SnO2 (P42/mnm) with Sb on 4.17% of the Sn sites (1.1×10²¹ cm⁻³), periodic array of neutral dopants, at the undoped r2SCAN lattice, no spin-orbit coupling by r2SCAN (remark: the same calculation in HSE06 missed its lab check) → calculated change in E_g on adding as many electrons to the undoped host in jellium -0.007 eV, shift of the absorption edge to higher energy in the dopant-free host with the same number of extra electrons in jellium 1.483 eV, optical mass of the pristine host at the same free-electron density with compensating jellium 0.405 m_e, unscreened plasma frequency of the undoped host with the same number of electrons in a jellium background 1.98 eV
single Sb adatom on α-cristobalite SiO2(101) with 4.9 single silanols per nm², prior to any reaction with the substrate by rev-vdW-DF2 (remark: the same calculation in r2SCAN+rVV10 missed its lab check) → binding energy relative to the free atom (positive = bound) 0.19 eV
aqueous cleavage of the Al-N bond of [Al(OH)3-NH2]⁻ (a cluster model of AlN in an alkali) by HF with H3O⁺, via initial addition of the incoming ligand to the metal, 1 M etchant as a preformed complex, 3 added explicit waters by DLPNO-CCSD(T)/CBS//B3LYP-D4 plus ωB97M-V/SMD solvation (remark: this method missed its lab check; the metal has fewer neighbors than in many solids, so may react far more easily than its film; the metal may hold too few waters; ωB97M-V's barriers on metals are below measured ones) → activation free energy at 25 °C (largest rise from the reactants or any earlier minimum) 29.4 kJ mol⁻¹, decadic logarithm of the Eyring–Polanyi rate per bond in s⁻¹ at 25 °C with the pre-formed etchant complex at 1 mol dm⁻³ 7.6
N on O's site in amorphous In-Ga-Zn oxide (In:Ga:Zn = 1:1:4), mean over sites by DD-PBE0 (remark: a learned potential made the glass; not checked against measurements, and a related check on crystals missed; a single hole may be bound too weakly) → charge-state transition level (+/0) under the CBM 1.33 eV, charge-state transition level (0/-) under the CBM 1.06 eV, charge-state transition level (+/0) referenced to the VBM 1.95 eV, charge-state transition level (0/-) referenced to the VBM 2.21 eV
B_Si substitutional defect at the (131) twin boundary in C54-type TiSi2, substituting on the most open Si site, one solute atom per 0.73 nm², with a the shortest axis and c the longest by r2SCAN (remark: not checked against measurements; the solute relaxes over 1 Å off that site) → impurity segregation energy with respect to a substitutional lattice site in bulk TiSi2 (negative if bound) -0.38 eV
InAs (F-43m) with a substitutional thallium concentration of 1.1×10²¹ cm⁻³ (6.25% of the indium sublattice), regular array of uncharged dopant atoms, r2SCAN+rVV10-optimized cell of the undoped host, spin-orbit effects omitted by HSE06 on r2SCAN geometries (remark: this method missed its lab check) → calculated doped-minus-undoped band gap difference using the host-like band edges -0.100 eV
am-InGaZnO4, Ga atom (with a share of the trapped electrons; neighbours O at 1.85, 1.88 and 1.90 Å; nearest metal In at 2.62 Å; 1.63 Å from the defect) at an O vacancy (charge 0; the missing O was bonded to 1 In, 1 Ga and 1 Zn; nearest metals In at 1.6 Å, Ga at 1.6 Å, Zn at 2.7 Å, Zn at 3.1 Å and Ga at 3.4 Å) by LAK on r2SCAN geometries (remark: such values missed their lab check; a learned potential made the glass; the sign means little, as η is near 1) → ⁷¹Ga quadrupole coupling constant (C_Q) 13.7 MHz, η_Q 0.93
diamond (C), substitutional Er atom by r2SCAN with HSE06 band edges (remark: not converged with the cell's size; the host's gap may be too narrow; this method missed its lab check; 4f levels left out) → charge-state transition level (+/0) referenced to the VBM 1.18 eV, charge-state transition level (+/0) under the CBM 4.12 eV, charge-state transition level (0/-) referenced to the VBM 2.48 eV, charge-state transition level (0/-) under the CBM 2.81 eV